Q: What does transition-state theory on ωB97M-V//r2SCAN+rVV10 give for the reaction O-H* + BCl3 → O-BCl2* + HCl on amorphous SiO₂ surface bearing 4.1 OH groups per nm² (1.45 nm² cell, gas at 10 Pa) (remark: r2SCAN+rVV10 missed its lab check on sticking probabilities; one patch of a glass that a learned potential made; the slab has a lower form)?
A: The log10 of the net rate per site in s⁻¹ at 150 °C, for this reaction in the absence of competing ones is 4.3, the log10 of the net rate per site in s⁻¹ at 250 °C, for this reaction in the absence of competing ones is 3.8, the log10 of the net rate per site in s⁻¹ at 350 °C, for this reaction in the absence of competing ones is 3.3 and the log10 of the net rate per site in s⁻¹ at 450 °C, for this reaction in the absence of competing ones is 2.9.

Q: What does transition-state theory on HSE06-D3(BJ)//r2SCAN+rVV10 give for the reaction [C6H5O]* + MoO2Cl2 → Cl* + [C6H5O]MoO2Cl at a full inhibitor layer of phenol (bound by phenol → C6H5O* + H*; 1.7 per nm²) on amorphous Si3N4 with 4.3 NH2 and 4.3 NH per nm² (1.16 nm² cell, gas at 10 Pa) (remark: not checked against measurements; its edge-sharing tetrahedra may be unusually reactive; one patch of a glass that a learned potential made; the slab has a lower form; with estimated vibrations)?
A: The log10 of the net rate per site in s⁻¹ at 250 °C, for this reaction in the absence of competing ones is -6.8, the log10 of the net rate per site in s⁻¹ at 400 °C, for this reaction in the absence of competing ones is -4.0 and the log10 of the net rate per site in s⁻¹ at 550 °C, for this reaction in the absence of competing ones is -3.3.